Within PBEsol, InAlPSb (P2221) is found to have a transverse speed of sound in a polycrystal of 2.542 km/s, an elastic Debye temperature of 281.5 K and a hole mass (harmonic mean over directions) of 0.119 m_e.

orthorhombic PbSrPI (#25) (on the lattice of SrPbPBr) was studied in rVV10, where its mean distance to the nearest neighbour equals 2.872 Å and its mean distance from the I site to its 2 nearest neighbours equals 3.164 Å.

Within PBEsol, tetragonal AlGa2As3 (#119) (-1.2% biaxial strain in the (001) plane) is found to have an energy relative to the unstrained cell of 2.463 meV/atom and a mean in-plane stress, positive in tension of -1.397 GPa.

Within LDA, monoclinic AlIn2PAs2 (#6) (remark: doubtful: the gap is so narrow that the bands may be inverted) is found to have a hole mass (harmonic mean over directions) of 0.061 m_e.

Within r²SCAN, rhombohedral In2PtGeO6 (#146) is found to have a calculated band gap of 0.00 eV.

trigonal Mo4Ti5 (#164) (-2.4% biaxial strain in the (10-10) plane) was studied in PET-OMat-S (machine-learned potential), where its energy relative to the unstrained cell equals 8.053 meV/atom and its mean in-plane stress, positive in tension equals -3.753 GPa.

monoclinic C6H4BrNO (#4) (at 2 GPa) was studied in rVV10 (remark: doubtful: it relaxed to a cell whose proportions differ from the given one's by over 8%), where its hole mass (harmonic mean over directions) equals 3.357 m_e.

Within r²SCAN, orthorhombic AlHgNO (#51) is found to have a mean electron effective mass of 0.58 m_e.

monoclinic C2H8NO2P (#14) was studied in rVV10, where its formation energy equals -0.65 eV/atom.

SiH4 (I-43m) (-0.8% biaxial strain in the (111) plane) was studied in MACE-MPA-0+D3(BJ) (machine-learned potential), where its volume equals 12.2 Å³/atom.

Within PBEsol, cubic AlIr2Nb (#225) is found to have a volume of 15.0 Å³/atom.

Within r²SCAN, tetragonal Ru3Hf5 (#123) is found to have a volume of 18.0 Å³/atom.

monoclinic CdSn2MgTe4 (#10) was studied in PET-MAD-S 1.6 (machine-learned potential), where its formation energy equals -0.48 eV/atom.

orthorhombic Pt2Nb3W3 (#25) was studied in HSE06, where its calculated band gap equals 0.00 eV.

trigonal LuBaP2O8 (#164) (+2% biaxial strain in the (0001) plane, other dimensions held) was studied in HSE06, where its calculated band gap equals 0.00 eV.

Within r²SCAN, rhombohedral HfBi2BaO6 (#146) (+1.5% shear strain between [0001] and [1-100]) (remark: doubtful) is found to have a mean electron effective mass of 0.86 m_e.

Within PBEsol, trigonal ZnCd2S2Se (#156) is found to have a hole mass (harmonic mean over directions) of 0.252 m_e.

Within TASK, cubic YLiCs2I6 (#225) (-1% uniaxial strain along [110]) (remark: doubtful) is found to have a mean electron effective mass of 1.20 m_e.

tetragonal ZrK2Br5Cl (#107) (on the lattice of Rb2ZrBr5Cl) was studied in r²SCAN, where its calculated smallest direct gap equals 3.080 eV.

monoclinic Ag4Au3Mg2 (#12) (at 10 GPa) was studied in LDA, where its density of states within about 0.2 eV of the Fermi level equals 0.229 states/eV per atom.

rhombohedral As10Te3 (#166) was studied in HSE06+D3(BJ), where its calculated band gap equals 0.00 eV.

Within r²SCAN, Eu2Co3RuSi4 (C222) is found to have a density of states within about 0.2 eV of the Fermi level of 0.808 states/eV per atom, a spin polarisation near the Fermi level of 55.73 % and a largest spin moment on one atom of 6.708 μB.

cubic OsLaRa2O6 (#225) (+2% biaxial strain in the (001) plane) was studied in r²SCAN, where its volume equals 16.8 Å³/atom.

Within PBEsol, RbKZnS (F-43m) is found to have a formation energy of -0.44 eV/atom.

tetragonal MgAg2SiTe4 (#82) was studied in HSE06, where its calculated smallest direct gap equals 1.803 eV.

Within HSE06, tetragonal Nb9AsO25 (#85) (+3% uniaxial strain along [110], other dimensions held) is found to have a calculated band gap of 3.66 eV.

Ru4LiGaGe2 (P4/mmm) was studied in r²SCAN, where its density equals 9.891 g/cm³, its mean distance to the nearest neighbour equals 2.570 Å, its lattice constant a equals 4.213 Å, its lattice constant c equals 5.922 Å and its mean distance from the Ru site to its 8 nearest neighbours equals 2.575 Å.

hexagonal Ni2Rh3Ba (#191) was studied in PET-OMat-S (machine-learned potential), where its lowest optical phonon at the zone centre (negative if imaginary) equals 85.64 cm⁻¹.

Within PBEsol, rhombohedral Na5H4F (#166) (-0.5% biaxial strain in the (0001) plane) is found to have a hole mass (harmonic mean over directions) of 2.092 m_e, an energy relative to the unstrained cell of 0.206 meV/atom and a mean in-plane stress, positive in tension of -0.337 GPa.

Within Stillinger-Weber (force field), rhombohedral Hg3CdS2Te2 (#160) is found to have a volume of 29.1 Å³/atom.

trigonal MoZrSnS6 (#156) was studied in OFR2, where its density of states within about 0.2 eV of the Fermi level equals 0.231 states/eV per atom.

Within r²SCAN, orthorhombic RuBaN3 (#63) is found to have a volume of 16.0 Å³/atom.